Simulation summary

Crystal & Symmetry & measured & Method & Bulk resistivity at room temperature [micro-ohm cm] \\
\hline
breithauptite (NiSb) & P63/mmc & - & DFT (PBEsol) & 9 \\
Li & Fm-3m & Li (Im-3m): resistivity = 8.5 μΩ cm (273 K, ideal part, residual resistivity excluded) & r2SCAN meta-GGA & 9 \\